Simulation summary

optB88-vdW//rev-vdW-DF2 run on surface reaction BCl_ads + H_ads → HCl_ads + B_ads on Ni(111) (remark: not checked against measurements) finished: reaction energy (each species adsorbed separately) = 2.13 eV
r2SCAN+rVV10 run on clean (110) facet of W, reaction SiH3(nBu) → C4H11Si* + H* (by C-H scission; SiH3(nBu) = butylsilane), A = 1.13 nm² per cell (remark: not checked against measurements) finished: reaction energy (from the separated reactants to the adsorbed products) = -3.52 eV